cubic LiHfIrPb (F-43m) / PBEsol / energy of formation: -0.5 eV per atom